r²SCAN predicts that NiCo5Rh (R3m) has an E_f of 0.03 eV atom⁻¹.
r2SCAN+SOC gives SnGe11 (C2) a computed widest DOS gap near the Fermi level EF of 0.376 eV and a computed HOMO-LUMO gap of 0.376 eV.
GGA-PBEsol predicts that Mg2Pt5P2 (P4/mmm) has an E_f of -0.71 eV atom⁻¹.
GW (G₀W₀@PBE) predicts that GaAl2Li3O6 (C2/m) has a computed Eg of 7.71 eV.
GGA-PBEsol gives a (100) slab of Bi2In8Au (approximately 8 Å thick, indexed in the ordered unit cell, with Sn on the outermost In sites) a computed Eg of 0.00 eV.
rev-vdW-DF2 predicts that Sc substituting for Ta in Ta2Nb2Ru (I4/mmm) (1 in 10) (remark: doubtful: it includes the strain energy of another functional's geometry) has a substitutional energy of -0.01 eV.
r²SCAN gives a (11-20)-oriented NiCo4Fe surface (P3m1) (film 6.1 angstroms in thickness) a max. atomic spin moment ms of 3.216 Bohr magnetons.
GGA-PBEsol predicts that a (10-11)-oriented AuPt2Sr6 surface (P-31m) (film 9.5 angstroms in thickness) has a WF of 2.64 eV.
PET-OMat-S (machine-learned potential) gives Al5PtCo4 (P4/mmm) an E_f of -0.67 eV atom⁻¹.
r2SCAN+rVV10 gives a (100)-oriented NiPt2Fe3 surface (C2/m) (film 12.8 angstroms in thickness) a N(E) within ~0.2 eV of EF of 0.651 states/eV per atom, a spin polarization near EF of -54.86 % and a max. atomic spin moment ms of 3.272 Bohr magnetons.
PET-OMat-S (machine-learned potential) predicts that Ag5Pd2 (C2/c) has a V/N of 17.0 Å³/atom.
HSEsol gives TlCaSbCl6 (P312) a computed Eg of 3.90 eV.